Simulation summary

monoclinic O2Zr, Os_Zr defect, charge +1, spin 3/2, about C1 symmetry, nucleus: Zr with 7 O at 2.04 to 2.35 Å, 3.38 Å from the atom with the most spin; PBEsol on HSE06 geometries (remark: not checked against measurements); quadrupole coupling eQVzz/h of ⁹¹Zr: -29.6 MHz